DFT results

FeAuBr3Cl (P1) by r2SCAN+U+rVV10 shifted to the HSE06 gap => refractive index n (λ → ∞) 2.10, high-frequency dielectric constant 4.42, n at 589 nm 2.55, birefringence Δn at long wavelengths 0.248, optical birefringence at 589 nm 0.693, direct absorption onset at α = 1 μm⁻¹ 2.09 eV
Sr2P4O12·6H2O (P-1) by DFT-HSE06 => calculated VBM–CBM gap 7.39 eV